{"formula": "tetragonal As3 Ba2 Pd4 Zn1", "sg": "P-4m2", "xc": "GGA-PBEsol", "electronic density of states near the Fermi level (within about 0.4 eV) [states/eV per atom]": 0.497}
{"formula": "tetragonal Mo2 Ta1 V1 W4", "sg": "P-4m2", "case": "neutral vacancy on the W sublattice (v_W) (site 3 of 3), simulation box of 32 atoms", "xc": "r²SCAN", "electronic density of states near the Fermi level (within about 0.4 eV) [states/eV per atom]": 0.573}
{"formula": "Ni2SiO4", "sg": "Fd-3m", "case": "Ti substituting for Si, 1 in 4", "xc": "vdW-DF2", "ΔE_sub [eV]": -1.7}
{"formula": "orthorhombic Ag1 Au2 Pd5", "sg": "Pbam", "xc": "OFR2", "electronic density of states near the Fermi level (within about 0.4 eV) [states/eV per atom]": 1.113}
{"formula": "BaAgZn2", "sg": "R-3m", "xc": "r²SCAN", "cell parameter a [Å]": 4.529, "c [Å]": 17.33, "crystal density [g/cm³]": 6.083, "mean nearest-neighbour (NN) spacing [Å]": 2.821, "shortest interatomic contact [Å]": 2.652}
{"formula": "monoclinic ordered Hf0.75Ti0.25S1.25Se0.75", "sg": "Cm", "case": "sheet, 2-layer slab", "xc": "mBEEF", "calculated Eg (direct) [eV]": 0.796}
{"formula": "trigonal C1 Nb2 (10-10) surface", "sg": "P-3m1", "case": "5.4-Å-thick slab", "xc": "r²SCAN", "remark": "doubtful: it includes the strain energy of another functional's geometry", "γ_surf [J/m^2]": 3.2}
{"formula": "monoclinic ordered Ge0.125Si0.875", "sg": "P2/c", "case": "Ge-site As (As_Ge), site fraction 1/4", "xc": "MS-PBEl", "calculated widest DOS gap near the Fermi level EF [eV]": 0.862, "calculated E_gap (HOMO-LUMO) [eV]": 0.000}
{"formula": "trigonal Al3 Pd2 Sc3 Si1", "sg": "P31m", "xc": "r²SCAN", "cell parameter a [Å]": 7.100, "c [Å]": 3.614}
{"formula": "monoclinic Ni1 Rh4", "sg": "C2/m", "xc": "GGA-PBEsol", "electronic density of states near the Fermi level (within about 0.4 eV) [states/eV per atom]": 1.471, "spin polarization ratio near the Fermi energy [%]": -6.69, "arithmetic mean of the Voigt and Reuss shear moduli [GPa]": 156.4, "Young's modulus (Voigt–Reuss–Hill average) [GPa]": 395.4, "maximum local spin moment [μB]": 0.457, "ν_VRH": 0.264}
{"formula": "monoclinic In1 Ir1 (1 0 0) surface", "sg": "C2/m", "case": "6.5-Å-thick slab", "xc": "LDA", "remark": "doubtful: it includes the strain energy of another functional's geometry", "γ_surf [J/m^2]": 1.4}
{"formula": "CrAl", "sg": "P4/nmm", "case": "neutral H interstitial, 32-atom cell, Al-rich", "xc": "GGA-PBEsol", "defect formation enthalpy ΔHf [eV]": -0.1}
{"formula": "triclinic Br3 Cs1 In1", "sg": "P-1", "xc": "GGA-PBEsol", "cell parameter a [Å]": 6.070, "lattice constant b [Å]": 7.981, "c [Å]": 9.255}
{"formula": "orthorhombic ordered In0.4Ga0.6As0.4Sb0.6", "sg": "Imm2", "xc": "HSE06", "calculated Eg (direct) [eV]": 0.311}
{"formula": "cubic Pt1 Sb1 Te1 (0 0 1) surface", "sg": "P2_13", "case": "9.8-Å-thick slab", "xc": "HSE06", "remark": "doubtful: it includes the strain energy of another functional's geometry", "γ_surf [J/m^2]": 0.4}
{"formula": "monoclinic As6 Co1 Pd1", "sg": "C2/m", "case": "As-site Ge (Ge_As) (site 3 of 4), site fraction 1/24", "xc": "r2SCAN+rVV10", "ΔE_sub [eV]": -0.1}
{"formula": "tetragonal Al1 Mg1 Pt2 (1 0 0) surface", "sg": "I4/mmm", "case": "10.2-Å-thick slab", "xc": "HSE03+SOC", "calculated band gap [eV]": 0.0}
{"formula": "tetragonal Eu1 Ge3 Pd1 (1 0 0) surface", "sg": "I4mm", "case": "8.9-Å-thick slab", "xc": "GGA-PBEsol", "electronic density of states near the Fermi level (within about 0.2 eV) [states/eV per atom]": 1.041, "maximum local spin moment [μB]": 6.779}
{"formula": "trigonal F6 Ni2 Sr1", "sg": "P-31m", "xc": "r2SCAN+rVV10", "maximum local spin moment [μB]": 1.755}
{"formula": "Fe2Pt3Al", "sg": "Cmmm", "xc": "r²SCAN", "electronic density of states near the Fermi level (within about 0.4 eV) [states/eV per atom]": 0.520, "spin polarization ratio near the Fermi energy [%]": -54.73, "maximum local spin moment [μB]": 3.240}
{"formula": "rhombohedral ordered Zn0.25Cd0.75Se2", "sg": "R-3", "xc": "MACE-MPA-0 (machine-learned potential)", "arithmetic mean of the Voigt and Reuss shear moduli [GPa]": 17.75, "Young's modulus (Voigt–Reuss–Hill average) [GPa]": 47.74, "maximum zone-centre vibrational frequency of the computational cell [cm^-1]": 249.2, "enthalpy of mixing ΔH_mix from the Pa-3 end members CdSe2 and ZnSe2 [meV per atom]": 3.090, "ν_VRH": 0.345, "longitudinal acoustic velocity (polycrystalline average) [km s⁻¹]": 3.603}
{"formula": "Heusler HfPd2Al", "sg": "Fm-3m", "case": "(110) surface, 6.7 Å film", "xc": "r²SCAN", "mean nearest-neighbour (NN) spacing [Å]": 2.683, "geometric slab thickness excluding atomic radii [Å]": 4.565, "shortest interatomic contact [Å]": 2.645}
{"formula": "cubic Co1 V3", "sg": "Pm-3n", "case": "Co-site Zn (Zn_Co), site fraction 1/8", "xc": "HSE06", "electronic density of states near the Fermi level (within about 0.4 eV) [states/eV per atom]": 0.656}
{"formula": "Ga2Al4P5Se", "sg": "Cm", "case": "close pair", "xc": "WC", "calculated widest DOS gap near the Fermi level EF [eV]": 1.178, "calculated E_gap (HOMO-LUMO) [eV]": 0.000}